Computed values

| compound | case | theory | remark | result |
|---|---|---|---|---|
| outward C diffusion step at the NiAl(110) surface terminated by Al and Ni | carbon at 1.4 atoms per nm², moving from its lowest energy minimum at depths of 2.15 to 4.3 Å to its lowest at depths up to 2.15 Å | BEEF-vdW on rescaled rev-vdW-DF2 geometries | not checked against measurements; a whole plane shifted sideways, so it may depend on the slab's size | overall barrier (without zero-point energy) 0.11 eV |
| chlorinated monoclinic HfO2(-111), with 2.3 terminal Cl and 6.9 bridging Cl per nm² | etch step *HfCl3 + *O + HF(g) + H2O(g) → *HfCl3-F + *O-H + H2O(g) (HF splitting its H-F bond over HfCl3 and O, with H2O as the proton's relay), 1.31 nm² cell | r2SCAN+rVV10 | not checked against measurements; a barrierless path may exist; a better way to the gas may need less; a higher saddle may lie on the way; a lower path may exist; includes the strain of a crowded layer; the products lie above the transition state; the saddle covers only a later part of the step | overall barrier (largest rise from any state to a later one, desorption included) 1.35 eV |
| subsurface H migration toward the (100) surface of Ir | hydrogen at 1.7 atoms per nm², moving from its lowest energy minimum at depths of 2.15 to 4.3 Å to its lowest at depths up to 2.15 Å | RPBE on rescaled rev-vdW-DF2 geometries | the real surface reconstructs, unlike this one | overall barrier (without zero-point energy) 0.41 eV |
| amorphous SiO₂ surface with a coverage of 4.1 OH/nm² | etch step (*O)Si(OH)3 + H2O(g) → *OH + Si(OH)4(g) (H2O breaking the last Si-O back bond; once the site has reacted with 2 H2O), Si site with initial Si-O bond lengths of 1.61, 1.61, 1.63 and 1.65 Å, cleavage of the 1.63 Å bond, 1.45 nm² surface cell | HSE06-D3(BJ)//r2SCAN+rVV10 with a CCSD(T) cluster correction | r2SCAN+rVV10 missed its lab check on barriers; a better way to the gas may need less; one patch of a glass that a learned potential made; one site of one small amorphous model; the surface is metastable, as it has a lower form | overall barrier (largest rise from any state to a later one, desorption included) 1.78 eV |